Computed values

According to r2SCAN+rVV10, Al11O15N (Cm, no. 8) has a density of 3.71 g/cm³, an energy above competing phases of 59 meV/atom and a cohesive energy of 6.47 eV/atom.
According to r2SCAN+rVV10, monoclinic LaBiOS2 has a density of 6.22 g/cm³, an energy above competing phases of -6 meV/atom and a cohesive energy of 5.14 eV/atom.
According to r2SCAN+rVV10, SrIn2P2 (P6_3/mmc, no. 194) has a density of 4.83 g/cm³, an energy above competing phases of -72 meV/atom and a cohesive energy of 3.65 eV/atom.
At the r2SCAN+U level, CsNiInF6 (Imma, no. 74) shows a density of 4.57 g/cm³ and an energy above competing phases of -7 meV/atom.
According to r²SCAN, La3Tl (Pm-3m, no. 221) has a density of 7.88 g/cm³, an energy above competing phases of 3 meV/atom, a cohesive energy of 3.79 eV/atom and a states at Fermi level of 1.13 per eV per atom.
At the r2SCAN+U level, Ti2VO4 (Fdd2, no. 43) shows a density of 4.71 g/cm³ and an energy above competing phases of 49 meV/atom.
According to r²SCAN, Hf7SiO16 (P1, no. 1) has a density of 9.46 g/cm³, an energy above competing phases of 96 meV/atom and a cohesive energy of 7.56 eV/atom.
According to r2SCAN+rVV10, Cd2Zn2TeS3 (C2) has a density of 5.00 g/cm³, an energy above competing phases of 55 meV/atom and a cohesive energy of 2.98 eV/atom.
According to r²SCAN, Ta8CN7 (Fm-3m) has a density of 15.09 g/cm³, an energy above competing phases of 325 meV/atom, a cohesive energy of 7.50 eV/atom and a states at Fermi level of 0.40 per eV per atom.
At the r²SCAN level, TiPdGe (F-43m) shows a density of 7.27 g/cm³, an energy above competing phases of 62 meV/atom and a cohesive energy of 4.89 eV/atom.
According to r2SCAN+rVV10, SiPo (R3m, no. 160) has a density of 7.15 g/cm³, an energy above competing phases of 395 meV/atom, a cohesive energy of 3.25 eV/atom and a states at Fermi level of 0.06 per eV per atom.
According to r²SCAN, LiCu2AsS4 (I-42m, no. 121) has a density of 3.72 g/cm³, an energy above competing phases of 12 meV/atom and a cohesive energy of 3.52 eV/atom.
According to r²SCAN, Hf4MoC4 (I4/m) has a density of 12.00 g/cm³, an energy above competing phases of 150 meV/atom, a cohesive energy of 7.65 eV/atom and a states at Fermi level of 0.37 per eV per atom.
According to r²SCAN, W3Co3N (Fd-3m) has a density of 14.82 g/cm³, an energy above competing phases of 81 meV/atom, a cohesive energy of 6.18 eV/atom and a states at Fermi level of 0.58 per eV per atom.
According to r²SCAN, C14 WBe2 (P63/mmc) has a density of 10.75 g/cm³, an energy above competing phases of -97 meV/atom, a cohesive energy of 5.51 eV/atom and a states at Fermi level of 0.31 per eV per atom. Experiment gives WBe2 (P63/mmc) a density of 10.744 g/cm³ (X-ray density).
According to r²SCAN, Sc3Ir2 (P-3m1) has a density of 8.86 g/cm³, an energy above competing phases of 31 meV/atom, a cohesive energy of 6.18 eV/atom and a states at Fermi level of 0.68 per eV per atom.